Computed values

* trigonal BiSbTe [P3m1, trigonal]: vdW-DF-cx formation enthalpy -0.10 eV atom⁻¹
* pyrite-type osmium diselenide: BLYP formation enthalpy -0.03 eV atom⁻¹ [experiment: formation enthalpy = -120.1 kJ/mol (298.15 K)]
* Li2TaNbS6 [R3]: PBE (remark: doubtful: it includes the strain energy of another functional's geometry) formation enthalpy -1.06 eV atom⁻¹
* hexagonal AgBGe [P6₃/mmc, hexagonal]: PBEsol formation enthalpy 0.54 eV atom⁻¹
* W3Re [R-3m]: r2SCAN (remark: doubtful: it includes the strain energy of another functional's geometry) formation enthalpy 0.04 eV atom⁻¹
* orthorhombic CsPbIClBr [Pmmm, orthorhombic]: LDA formation enthalpy -1.47 eV atom⁻¹
* hexagonal ScGaO₃ [P6₃/mmc, hexagonal]: PBEsol formation enthalpy -2.80 eV atom⁻¹
* tetragonal Na₄MgTe₂Cl₂ [I4/mmm, tetragonal]: SevenNet-l3i5 (machine-learned potential) formation enthalpy -1.21 eV atom⁻¹
* trigonal MnVSb₂ [P-3m1, trigonal]: PBEsol formation enthalpy 0.01 eV atom⁻¹
* monoclinic WSnGe₂O₈ [P2/m, monoclinic]: PBEsol formation enthalpy -1.76 eV atom⁻¹
* tetragonal Al₄Bi₂AsSb [P-42m, tetragonal]: r2SCAN formation enthalpy -0.18 eV atom⁻¹
* tetragonal ordered Hf₀.₇₅Zr₀.₂₅O₂ [I-42m, tetragonal]: revPBE formation enthalpy -3.43 eV atom⁻¹
* cubic Re₃MoO₁₂ [Im-3m, cubic]: revPBE (remark: doubtful: it includes the strain energy of another functional's geometry) formation enthalpy -1.60 eV atom⁻¹
* tetragonal Ti₂S₂Te [I4₁md, tetragonal]: PET-OMat-S (machine-learned potential) formation enthalpy -0.91 eV atom⁻¹
* rhombohedral Ru₄Co [R-3m, rhombohedral]: PBEsol (remark: doubtful: it includes the strain energy of another functional's geometry) formation enthalpy 0.19 eV atom⁻¹
* Zr2Co2In [P4/mbm]: MACE-MPA-0 (machine-learned potential) formation enthalpy -0.36 eV atom⁻¹
* rhombohedral ordered In₀.₇₅Ga₀.₂₅P [R3m, rhombohedral]: r²SCAN+D4 (remark: doubtful: it includes the strain energy of another functional's geometry) formation enthalpy -0.37 eV atom⁻¹
* monoclinic Pt₂NiPdGe₂Si₂ [Pm, monoclinic]: r2SCAN (remark: doubtful: it includes the strain energy of another functional's geometry) formation enthalpy -0.48 eV atom⁻¹
* monoclinic NbWSi₄ [C2/m, monoclinic]: PET-MAD-S 1.6 (machine-learned potential) formation enthalpy -0.38 eV atom⁻¹
* cubic ordered Al₀.₂₅In₀.₇₅Sb [P-43m, cubic]: RPBE (remark: doubtful: it includes the strain energy of another functional's geometry) formation enthalpy -0.16 eV atom⁻¹
* orthorhombic HfZrW₂Mo₂ [Imm2, orthorhombic]: WC (remark: doubtful: it includes the strain energy of another functional's geometry) formation enthalpy -0.15 eV atom⁻¹
* rhombohedral Mg₂CdZn₅Te₈ [R3m, rhombohedral]: PBE formation enthalpy -0.55 eV atom⁻¹
* NbPt2Ta3 [Pmc21]: PBE (remark: doubtful: it includes the strain energy of another functional's geometry) formation enthalpy -0.31 eV atom⁻¹
* Sc5InN6 [P2/m]: RPBE formation enthalpy -1.34 eV atom⁻¹
* tetragonal HfNbO₄ [P-4m2, tetragonal]: r2SCAN (remark: doubtful: it includes the strain energy of another functional's geometry) formation enthalpy -3.23 eV atom⁻¹
* CdHgAsCl [P3m1]: LDA formation enthalpy -0.29 eV atom⁻¹
* monoclinic NaVP₂S₇ [C2, monoclinic]: PET-OMat-S (machine-learned potential) formation enthalpy -0.53 eV atom⁻¹
* hexagonal yttria [P-3m1, trigonal]: PBEsol formation enthalpy -3.65 eV atom⁻¹ [experiment: Y2O3 (cubic, Ia-3): formation enthalpy = -455.4 kcal/mol (298 K)]
* AuCu3-type NdPt₃: PET-OMat-S (machine-learned potential) formation enthalpy -0.85 eV atom⁻¹
* monoclinic InGa₂Al₃Sb₆ [Cm, monoclinic]: PBE (remark: doubtful: it includes the strain energy of another functional's geometry) formation enthalpy -0.16 eV atom⁻¹
* orthorhombic GeSc₂Te₄ [Cccm, orthorhombic]: PET-OMAD-S (machine-learned potential) formation enthalpy -0.80 eV atom⁻¹
* Cd7SeSTe5 [Cm]: PET-MAD-S 1.6 (machine-learned potential) formation enthalpy -0.63 eV atom⁻¹